Pt2Mo-type VNi<sub>2</sub> was studied in HSE06, where its density of states within about 0.2 eV of the Fermi level equals 0.601 states/eV per atom and its mean Fermi velocity equals 5.011 10⁵ m/s. cobalt digermanide (CoGe<sub>2</sub>) (#225) (in the CoSi<sub>2</sub> lattice) was studied in SCAN, where its density of states within about 0.2 eV of the Fermi level equals 0.361 states/eV per atom, its mean Fermi velocity equals 7.648 10⁵ m/s and its largest spin moment on one atom equals 0.000 μB. Sc4TiO4 (I4/m) (on the lattice of Sc4TiN4) was studied in HISS, where its density of states within about 0.2 eV of the Fermi level equals 0.506 states/eV per atom. ordered Zr<sub>2</sub>CS<sub>0.5</sub>Se<sub>0.5</sub> (#187) was studied in LDA, where its density of states within about 0.2 eV of the Fermi level equals 0.198 states/eV per atom. Measurements on unstrained MnPd (CuAuI type, P4/mmm) find an ordered moment of 4.4 μB (for Mn, 298 K, neutron diffraction). B2 MnPd ((001) biaxial strain, ε = -2.4%) was studied in HSE06 (remark: not the ground state), where its density of states within about 0.2 eV of the Fermi level equals 0.276 states/eV per atom, its spin polarisation near the Fermi level equals -3.74 %, its largest spin moment on one atom equals 4.469 μB and its mean in-plane stress, positive in tension equals 0.427 GPa. Within LDA, TaIr<sub>2</sub>Cu (#123) is found to have a density of states within about 0.2 eV of the Fermi level of 0.184 states/eV per atom and a mean Fermi velocity of 5.758 10⁵ m/s. Within r²SCAN+rVV10, WC-type molybdenum monocarbide ((0001) biaxial strain, ε = -1%) is found to have a density of states within about 0.2 eV of the Fermi level of 0.190 states/eV per atom, a mean Fermi velocity of 5.943 10⁵ m/s, an energy relative to the unstrained cell of 5.326 meV/atom and a mean in-plane stress, positive in tension of -8.390 GPa. PdSn (P63/mmc) was studied in r2SCAN, where its density of states within about 0.2 eV of the Fermi level equals 0.462 states/eV per atom, its mean Fermi velocity equals 8.199 10⁵ m/s, its Drude plasma energy (mean over directions) equals 7.329 eV, its Drude plasma energy (in the basal plane) equals 7.896 eV, its Drude plasma energy (along c) equals 6.037 eV and its resistivity times mean free path, ρλ (mean over directions) equals 9.508 10⁻¹⁶ Ω m². Within PBEsol, GaAlTe3 (R32) is found to have a density of states within about 0.2 eV of the Fermi level of 0.134 states/eV per atom, a shear modulus (Hill average) of 16.55 GPa, a Young's modulus (Hill average) of 45.19 GPa, an elastic constant C11 of 85.52 GPa, an elastic constant C12 of 49.66 GPa and an elastic constant C13 of 35.62 GPa. Within r²SCAN+D3(BJ), HfSnSe2Te2 (P-3m1) (-2.4% uniaxial strain along [0001]) is found to have a density of states within about 0.2 eV of the Fermi level of 0.135 states/eV per atom, an energy relative to the unstrained cell of 1.750 meV/atom and a uniaxial stress, positive in tension of -0.836 GPa. SnPb<sub>2</sub>CGe<sub>2</sub> (#119) ([001], [110] shear strain component = +5.4%) was studied in WC, where its density of states within about 0.2 eV of the Fermi level equals 0.290 states/eV per atom, its energy relative to the unstrained cell equals 7.202 meV/atom and its shear stress equals 1.593 GPa. Within SOGGA11, sodium auride (NaAu) (#63) is found to have a density of states within about 0.2 eV of the Fermi level of 0.282 states/eV per atom and a mean Fermi velocity of 9.918 10⁵ m/s. Within HSE06, Nb<sub>2</sub>MoCo (#123) is found to have a density of states within about 0.2 eV of the Fermi level of 0.474 states/eV per atom, a spin polarisation near the Fermi level of 48.26 % and a largest spin moment on one atom of 1.880 μB. Within r2SCAN, SrAl<sub>2</sub>Y (#225) is found to have a density of states within about 0.2 eV of the Fermi level of 0.533 states/eV per atom, a mean Fermi velocity of 5.658 10⁵ m/s, a Drude plasma energy (mean over directions) of 4.498 eV and a resistivity times mean free path, ρλ (mean over directions) of 16.30 10⁻¹⁶ Ω m². ScZn<sub>2</sub>Sb (#139) (in the ScAu<sub>2</sub>Sb lattice) was studied in WC, where its density of states within about 0.2 eV of the Fermi level equals 0.709 states/eV per atom and its mean Fermi velocity equals 5.308 10⁵ m/s. TaRuPt<sub>4</sub> (#216) was studied in LDA, where its density of states within about 0.2 eV of the Fermi level equals 0.860 states/eV per atom, its spin polarisation near the Fermi level equals 4.72 % and its largest spin moment on one atom equals 0.772 μB. TaCr<sub>2</sub>Mn (#216) (biaxially strained by +2.4% in the (111) plane, cell otherwise fixed) was studied in HSE06, where its density of states within about 0.2 eV of the Fermi level equals 0.280 states/eV per atom, its mean Fermi velocity equals 3.125 10⁵ m/s, its energy relative to the unstrained cell equals 24.06 meV/atom and its mean in-plane stress, positive in tension equals 12.25 GPa. Within r2SCAN, SrAlSn<sub>3</sub> (#107) is found to have a density of states within about 0.2 eV of the Fermi level of 0.343 states/eV per atom, a Drude plasma energy (mean over directions) of 6.010 eV and a resistivity times mean free path, ρλ (mean over directions) of 15.87 10⁻¹⁶ Ω m². CuLi (#221) (in the PdLi lattice) was studied in BEEF-vdW, where its density of states within about 0.2 eV of the Fermi level equals 0.297 states/eV per atom and its mean Fermi velocity equals 9.249 10⁵ m/s. Th<sub>3</sub>As<sub>4</sub> (#166) was studied in LDA, where its density of states within about 0.2 eV of the Fermi level equals 0.347 states/eV per atom. Within HSE06, Nb<sub>2</sub>CSi (#44) (remark: doubtful: the cells may differ in a second way, such as a distortion that only some of them made, so their differences needn't come from the stated change) is found to have a density of states within about 0.2 eV of the Fermi level of 0.136 states/eV per atom. Rh<sub>2</sub>CuTi<sub>3</sub> (#65) was studied in r2SCAN, where its density of states within about 0.2 eV of the Fermi level equals 0.795 states/eV per atom. YPt<sub>3</sub>P (#99) ((001) biaxial strain, ε = -3%) was studied in HSEsol, where its density of states within about 0.2 eV of the Fermi level equals 0.274 states/eV per atom, its energy relative to the unstrained cell equals 33.76 meV/atom and its mean in-plane stress, positive in tension equals -11.60 GPa. Within r2SCAN, RhSn (P63/mmc) is found to have a density of states within about 0.2 eV of the Fermi level of 0.358 states/eV per atom, a mean Fermi velocity of 8.160 10⁵ m/s, a Drude plasma energy (mean over directions) of 6.247 eV, a Drude plasma energy (in the basal plane) of 7.043 eV, a resistivity times mean free path, ρλ (mean over directions) of 11.52 10⁻¹⁶ Ω m² and a resistivity times mean free path, ρλ (in the basal plane) of 9.223 10⁻¹⁶ Ω m². Si2Ge3C (Imm2) (+1% biaxial strain in the (001) plane) was studied in GFN1-xTB (tight binding), where its density of states within about 0.2 eV of the Fermi level equals 0.027 states/eV per atom, its energy relative to the unstrained cell equals 1.555 meV/atom and its mean in-plane stress, positive in tension equals 1.294 GPa. Within r²SCAN+SOC, Al<sub>4</sub>AsBi<sub>3</sub> (#160) is found to have a density of states within about 0.2 eV of the Fermi level of 0.019 states/eV per atom. Within vdW-DF-C09, Ti<sub>4</sub>Mn (#87) (in the Ti<sub>4</sub>Mo lattice) is found to have a density of states within about 0.2 eV of the Fermi level of 1.493 states/eV per atom. Within rev-vdW-DF2, WPtAu (#129) is found to have a density of states within about 0.2 eV of the Fermi level of 0.439 states/eV per atom. Ti<sub>4</sub>TaAg<sub>3</sub>Al<sub>2</sub> (#99) was studied in SCAN, where its density of states within about 0.2 eV of the Fermi level equals 0.963 states/eV per atom. Within rVV10, molybdenum mononitride (MoN) (#189) is found to have a density of states within about 0.2 eV of the Fermi level of 0.861 states/eV per atom. Within r2SCAN, VPt (P4/mmm) (-1% uniaxial strain along [001]) is found to have a density of states within about 0.2 eV of the Fermi level of 0.626 states/eV per atom, a mean Fermi velocity of 4.839 10⁵ m/s, an energy relative to the unstrained cell of 1.796 meV/atom and a uniaxial stress, positive in tension of -3.929 GPa. Within HSE06, dhcp palladium (#194) is found to have a density of states within about 0.2 eV of the Fermi level of 1.504 states/eV per atom and a mean Fermi velocity of 3.044 10⁵ m/s.